| Crystal | Case | Theory | Remark | Result |
|---|---|---|---|---|
| low-cristobalite SiO$_{2}$ (101) facet terminated by single silanols at 4.9/nm² | surface O atom (bonded to H and Si, and to Hf of the adsorbate; 0.1 Å above the adsorbate-free surface's top heavy atom) beside the adsorbed product of the step O-Hf(C5H5)(NMe2)2* + H → O-Hf(C5H5)(NMe2)* + HNMe2 (earlier: HfCp(NMe2)3 binds at O-H and loses NMe2 as HNMe2), areal coverage of 0.61 per square nanometer | HSE06 ΔSCF on r2SCAN+rVV10 geometries | its lab check passed, but had no case like this; the product may have lower forms; less sure, as electrons probably drifted into a level that the hole pulls down | O 1s core ionization energy (relative to the vacuum level of the surface with no adsorbate, calibrated using one experimental peak) 539.11 eV; ΔBE(O 1s) vs. the substrate peak 1.16 eV |
| amorphous Si$_{2}$N$_{2}$O functionalized with NH$_{2}$ at 1.7/nm², OH at 3.4/nm² and NH at 3.4/nm² | reaction O-H* + SiH3Me → O-SiH2Me* + H2 (SiH3Me = methylsilane), supercell area of 1.18 nm² | ωB97M-V//r2SCAN+rVV10 | not checked against measurements; its edge-sharing tetrahedra may be unusually reactive; one patch of a glass that a learned potential made; the gaseous product is hardly bound there; the slab has a lower form | reaction energy to the adsorbed products, relative to the separated reactants -1.09 eV |
| adsorbate layer of CH on Si-terminated RhSi(011) with the MnP structure (axes c > a > b) | A = 1.58 nm² | RPBE//rev-vdW-DF2 | not checked against measurements; the surface itself rearranges | average formation energy per adsorbate at a coverage of 2.5 nm⁻², relative to gas-phase CH$_{4}$ and H$_{2}$ 2.23 eV; average formation energy per adsorbate at a coverage of 5.1 nm⁻², relative to gas-phase CH$_{4}$ and H$_{2}$ 2.23 eV; average formation energy per adsorbate at a coverage of 7.6 nm⁻², relative to gas-phase CH$_{4}$ and H$_{2}$ 2.27 eV; average formation energy per adsorbate at a coverage of 10.1 nm⁻², relative to gas-phase CH$_{4}$ and H$_{2}$ 2.38 eV; average formation energy per adsorbate at a coverage of 10.7 nm⁻², relative to gas-phase CH$_{4}$ and H$_{2}$ 2.41 eV; average formation energy per adsorbate at a coverage of 11.4 nm⁻², relative to gas-phase CH$_{4}$ and H$_{2}$ 2.46 eV |
| wurtzite GaN doped with 33.3% Sc on the cation sites, with the dopants aligned in continuous columns along the c axis | relaxed lattice, Ga$_{32}$Sc$_{16}$N$_{48}$ simulation cell, single ferroelectric domain | HSE06 | the same calculation in r2SCAN+rVV10 missed its lab check | piezoelectric strain constant d$_{33}$ 9.5 pm/V; piezoelectric strain constant d$_{31}$ -3.8 pm/V; piezoelectric strain constant d$_{15}$ -3.2 pm/V; d$_{33}$,f of a substrate-clamped film along the c axis 5.98 pm/V |
| InGaZnO$_{4}$ in the amorphous phase | O atom (of a hydroxyl; neighbours Ga at 1.91 Å (which has 4 O), In at 2.21 Å (6 O); H at 0.974 Å; 0.97 Å from the defect) at interstitial H (charge -1; as a hydroxyl; nearest metals Ga at 2.5 Å, Ga at 2.7 Å, In at 2.7 Å, Zn at 2.7 Å and Ga at 2.8 Å) | HSE06 on r2SCAN geometries | such values missed their lab check; a learned potential made the glass; it may ionize in a larger cell; metals trap two of the electrons, and in HSE06 such forms are almost never as stable as charge +1; includes a lasting rearrangement of the glass; the sign means little, as η is near 1 | ¹⁷O C_Q -6.08 MHz; asymmetry parameter η of the electric field gradient tensor 0.98 |
| GeS$_{2}$ glass | reaction S-S + HF → S-F + H-S of one molecule with one S-S bond, at one 2.02 Å bond picked for a low product and as typical, with the attacked S bonded to 1 S and 1 Ge, and the leaving S to 1 S and 1 Ge at an angle of 105° to the bond, at the transition state | r2SCAN+rVV10 | a learned potential made the glass | Bader charge on S at the site of attack 0.24 e; Bader charge on the leaving S atom -0.05 e; Bader charge q of the F from the incoming molecule -0.62 e; Bader charge of the transferred hydrogen 0.05 e |
| the gas-phase dissociative ionization e⁻ + NiH(dmap) → Ni(dmap) + H⁺ + 2 e⁻ | dmap: 1-dimethylamino-2-propoxo | r2SCAN-D4//ωB97X-D3(BJ) | not checked against measurements | thermodynamic threshold (T = 0 K) 16.61 eV |
| amorphous In-Ga-Zn oxide (In:Ga:Zn = 3:1:1) | O atom (bonded to 4 In; 2.72 Å from the defect) at an O vacancy holding one H (charge +1; as H on metal; the missing O was bonded to 2 In, 1 Ga and 1 Zn; nearest metals Ga at 1.9 Å, In at 2.4 Å, In at 2.5 Å, Zn at 2.6 Å and In at 3.4 Å) | LAK on r2SCAN geometries | such values missed their lab check; a learned potential made the glass | ¹⁷O C_Q 5.36 MHz |
| gas-phase cleavage of SiF$_{2}$(OH)⁺ into SiF$_{2}$ and OH with charge retention on OH | - | ωB97M-V//ωB97X-D3(BJ) | not checked against measurements | fragmentation energy at 0 K 8.06 eV |
| reaction of adsorbed SiH$_{4}$ with adsorbed Cl to form adsorbed SiH$_{3}$ and HCl on the Si-terminated (210) surface of TiSi (lattice constants b < c < a) | - | harmonic transition-state theory on RPBE//rev-vdW-DF2 | only an estimate, as no saddle converged | log10 of the forward rate constant in s⁻¹ at 200 °C, per site at unit coverages 0.6; log10 of the forward rate constant in s⁻¹ at 300 °C, per site at unit coverages 3.1; log10 of the forward rate constant in s⁻¹ at 400 °C, per site at unit coverages 4.8; log10 of the site-normalized backward rate constant in s⁻¹ at unit coverages, 300 °C 12.2 |
| reaction TiCl* + H* → Ti* + HCl* on Si-terminated C49-TiSi2(021) (axes a < c < b) | - | rev-vdW-DF2 | this method missed its lab check | activation energy E$_{a}$ (reference: reactants adsorbed separately) 2.52 eV |
| interstitial H near the interface of h-BN on monolayer MoS2 | 0.5 Å into the h-BN from interface 1, bonded to 1 N at charge +1, bonded to 1 S at charge -1 | HISS | one site in one model; shallow levels aren't counted | q (stable for all E$_{F}$ in the 1L-MoS$_{2}$ gap) 1 e |